DFT results

Q: What does r²SCAN give for CuCd15Ge15BiAs32 in P-4?
A: The bulk modulus is 61 GPa.

Q: What does r²SCAN give for Sn9Pd6Zr5 in R3m?
A: The bulk modulus is 92 GPa.

Task: estimate the r²SCAN+rVV10 result for PtSrSb in P-6m2.
Answer: bulk modulus 70 GPa

Task: estimate the r²SCAN result for Co4Si3P in R3.
Answer: bulk modulus 232 GPa